Calculated properties

the gas-phase reaction ZnCl(iPr-amd) → ZnCl + iPr-amd, iPr-amd: N,N'-diisopropylacetamidinato
functional: PBE0-D3(BJ)
shortest Zn-N distance to the leaving ligand in the reactant: 1.991 Å
longest Zn-N distance to the leaving ligand in the reactant: 1.997 Å
total Wiberg-Mayer bond order to the leaving ligand: 0.54
Bader charge on the leaving ligand in the reactant: -0.52 e
electronic dissociation energy to unrelaxed fragments: 396 kJ/mol